First-principles data

We ran LDA on the rhombohedral FeCo₂Ni₂ (11-20) surface (R3m, no. 160) (4.9 Å slab) (remark: doubtful: it includes the strain energy of another functional's geometry) and found that its surface energy σ is 3.3 J/m^2. When the orthorhombic BaPtPdAl₂ (110) surface (Cmme, no. 67) (8.9 Å slab) is calculated with HSE06 (remark: doubtful: it includes the strain energy of another functional's geometry), the surface energy σ is 0.8 J/m^2.